formula, system, method, remark, "log10 k at 100 °C (high-pressure limit, k in cm³ molecule⁻¹ s⁻¹)", "log10 k at 200 °C (high-pressure limit, k in cm³ molecule⁻¹ s⁻¹)", "log10 k at 300 °C (high-pressure limit, k in cm³ molecule⁻¹ s⁻¹)", "log10 k at 400 °C (high-pressure limit, k in cm³ molecule⁻¹ s⁻¹)"
"Si(OCH3)4 + CH3 → Si(OCH2)(OCH3)3 + CH4 (abstraction, gas phase)", -, transition-state theory with Eckart tunneling on ωB97M-V//ωB97X-D3(BJ), -, -18.3, -17.3, -16.6, -16.0
gas-phase conversion of HfF4 to Hf(PH2)F3 via protonolysis by PH3 with release of HF, -, transition-state theory with Eckart tunneling on CCSD(T)//ωB97X-D3(BJ), "the same calculation in ωB97M-V missed its lab check on rates; its basis overbinds saddles with such heavy atoms, so the barrier is probably too low", -33.2, -28.8, -26.0, -24.0
metathesis reaction WHF5 + BH3 → WH2F4 + BH2F in the gas phase, -, transition-state theory with Eckart tunneling on PW6B95-D3(BJ)//ωB97X-D3(BJ) (ωB97X-V for some structures), "not checked against measurements; overstated, as the saddle lies below the reactants", -9.2, -9.2, -9.2, -9.5
metathesis reaction ZrF4 + SiH2I2 → ZrF3I + SiH2FI in the gas phase, -, transition-state theory with Eckart tunneling on r²SCAN-D4//ωB97X-D3(BJ), not checked against measurements, -19.7, -18.6, -17.9, -17.3
gas-phase conversion of TaBr5 to Ta(OOH)Br4 via protonolysis by H2O2 with release of HBr, -, transition-state theory with Eckart tunneling on r²SCAN-D4//ωB97X-D3(BJ), the same calculation in ωB97M-V missed its lab check on rates, -14.4, -14.3, -14.2, -14.1
gas-phase conversion of SiHI(CH3)2 to SiHI2CH3 via protonolysis by HI with release of CH4, -, transition-state theory with Eckart tunneling on PBE0-D3(BJ)//ωB97X-D3(BJ), the same calculation in ωB97M-V missed its lab check on rates, -32.9, -28.8, -26.1, -24.2
the gas-phase protolysis Pt(CH3)(cod)(OH) + H2O → Pt(cod)(OH)2 + CH4, "cod: 1,5-cyclooctadiene", transition-state theory with Eckart tunneling on PW6B95-D3(BJ)//ωB97X-D3(BJ), the same calculation in ωB97M-V missed its lab check on rates, -37.1, -32.3, -29.1, -26.8
gas-phase reaction Mo(MeCp)(CO)(NO) + Si(CH3)(OSiH3)3 → Mo(Si(OSiH3)3)(MeCp)(CH3)(CO)(NO), second reactant: a molecular model of a methyl; surface modeled: a low-k organosilicate, transition-state theory with Eckart tunneling on PW6B95-D3(BJ)//ωB97X-D3(BJ), "not checked against measurements; part of the path wasn't followed, so the barrier may be higher; overstated, as the saddle lies below the reactants; the pair may be trapped as a complex", -15.6, -16.0, -16.1, -16.2
gas-phase WOF4 + CH3CH(CH3)OH ⟶ WO(CH3CH(CH3)O)F3 + HF, -, transition-state theory with Eckart tunneling on PW6B95-D3(BJ)//ωB97X-D3(BJ), "the same calculation in ωB97M-V missed its lab check on rates; overstated, as the saddle lies below the reactants", -14.8, -14.9, -14.9, -14.9
gas-phase ligand exchange Ti(N(CH3)2)2Cl2 + Si2H6 → TiH(N(CH3)2)Cl2 + CH3N(CH3)SiH2SiH3, -, transition-state theory with Eckart tunneling on PW6B95-D3(BJ)//ωB97X-D3(BJ), not checked against measurements, -22.3, -20.9, -20.0, -19.4
gas-phase ligand exchange W((CH3)3CN)2(N(CH3)2)2 + AlH3 → WH((CH3)3CN)2(N(CH3)2) + AlH2(N(CH3)2), -, transition-state theory with Eckart tunneling on ωB97M-V//ωB97X-D3(BJ) (ωB97X-V for some structures), "not checked against measurements; in ωB97M-V at 300 °C it's limited by collisions, so only an upper bound; overstated, as the saddle lies below the reactants; the pair may be trapped as a complex", -9.4, -9.3, -9.3, -9.3
the gas-phase ligand exchange SiH2Br2 + BH3 → SiH3Br + BH2Br, -, transition-state theory with Eckart tunneling on ωB97M-V//ωB97X-D3(BJ), not checked against measurements, -19.9, -18.5, -17.6, -16.9